crystal	symmetry	case	method	result
Cr(SO4)F	I-4	element: Cr	PBEsol+U+V (U and V by linear response)	PBEsol+U+V band gap 3.77 eV
ZnCo4SiO8	Imm2	-	r²SCAN+U	magnetic moment per atom 0.00 μB per atom